With PBEsol ΔSCF on r2SCAN+rVV10 geometries, we obtain for a Zr atom (in C4H13N2OZr; bonded to O and 2 N, and to 2 O of the surface) of the adsorbed product of the step O-Zr(NMe2)3* + H2O → O-Zr(NMe2)2(OH)* + HNMe2 (earlier: Zr(NMe2)4 binds at O-H and loses NMe2 as HNMe2) on surface-hydroxylated m-HfO₂(-111) (2.3 OH_t and 2.3 OH_br per nm²) (0.76 nm⁻² coverage) (remark: its lab check passed, but had no case like this; its calibration, in a metal, may not carry over; the product may have lower forms; less sure for a transition metal in a compound) a binding energy Eb of the zirconium 3d5/2 level with respect to the vacuum level of the surface without adsorbates (calibrated to one measured line) of 185.88 eV. Calculations on a surface Zr atom (bonded to 6 O, and to O of the adsorbate; 1.2 Å below the adsorbate-free surface's top heavy atom) beside the adsorbed product of the step (O)2Zr(NEtMe)2* + H2O → (O)2Zr(NEtMe)(OH)* + HNEtMe (earlier: Zr(NEtMe)4 binds at O-H and loses NEtMe as HNEtMe, then the grafted group loses NEtMe as HNEtMe to another O-H) on hydroxylated monoclinic ZrO2(-111), with 4.5 bridging OH per nm² (coverage 0.75 per nm²) with PBEsol ΔSCF on r2SCAN+rVV10 geometries (remark: its lab check passed, but had no case like this; its calibration, in a metal, may not carry over; the product may have lower forms; less sure for a transition metal in a compound) yield a binding energy Eb of the zirconium 3d5/2 level with respect to the vacuum level of the surface without adsorbates (calibrated to one measured line) of 186.06 eV.